Simulation summary

[RPBE on rescaled r²SCAN geometries] molybdenum mononitride (#62), S trapped at a vacancy of N, S coordinated by 6 Mo and 6 N, vacancy formation energy included, S referenced to S2 gas and removed N to elemental N (remark: not checked against measurements; the defect's cell may have distorted, which slightly raises its energy): solution energy (without zero-point energy) = 1.25 eV, solution energy (with zero-point energy from r2SCAN) = 1.31 eV
[optB86b-vdW on r²SCAN geometries] scandium trialuminide (#221), Y_Sc, element-rich limits at μi = μi(pure element) or where a vacancy formation energy reaches zero, other compounds neglected (remark: not checked against measurements): solution energy (Al-rich, Y from bulk Y) = -1.68 eV, solution energy (Sc-rich, Y from bulk Y) = 0.24 eV